DFT results

W6VO12 [No. 146] | r²SCANh (remark: the magnetic order is undecided) | magnetic moment per atom: 0.16 μB/atom
K3VO4 [Pnma], (310) surface | r²SCAN+rVV10 | γ_surf: 0.50 J/m2
AlTi2C [No. 194] | phonons alone in r²SCAN, at 300 K | electron MFP at room temperature (r²SCAN, incl. SOC correction if any): 11.0 nm | intrinsic (phonon-limited) resistivity ρ_e-ph at room temperature (r²SCAN plus SOC correction, if any): 16.83 micro-ohm cm
monoclinic copper monoxide [No. 15] | HSE06, on the structure from r²SCAN+U, of the electrons alone, at long wavelengths | refractive index from the HSE06 hybrid functional: 2.283 | optical birefringence from the HSE06 hybrid functional: 0.235; vs measured: refractive index 2.634 (at 589 nm), size of the birefringence 0.54 (tenorite, single crystal)
Cd7Sr6K2Ge39(11-23) slab [No. 146] | r²SCAN+rVV10 (remark: perhaps lowered by a distortion) | γ_surf: 0.79 J/m2
Ca2FeH6 [Fm-3m] | r²SCAN | bulk modulus K: 63 GPa
Tb7P2S6 [Fm-3m] | r²SCAN | polarization contrast in reflectance at 555 nm: 0 points
PbB2O3F2 [No. 157], element: B, hole: whole | r²SCAN, with a whole hole | B K-edge E_0 (first inflection, FCH): 195.4 eV | B K-edge first-peak energy with a full core hole: 197.5 eV | B K-edge XANES first-peak cross section (full core hole): 9.839 Mb | energy of the strongest B K-edge peak (full core hole): 198.6 eV